Simulation summary

Calculations on a (11-20)-oriented In3AuCo surface (P3m1) (4.5 Å film) with HSE06 hybrid DFT yield a theoretical band gap of 0.0 eV.

Calculations on a (10-10)-oriented Mo5Ta surface (P-3m1) (11.6 Å film) with HSE06 hybrid DFT yield a theoretical band gap of 0.0 eV.

Calculations on the (11-20) surface of YAuSi (P-6m2) (6.4 Å film) with DFT (PBEsol) yield a theoretical band gap of 0.0 eV.

Calculations on a (10-10)-oriented TiSc2B6 surface (P6/mmm) (18.5 Å film) with TM yield a theoretical band gap of 0.0 eV.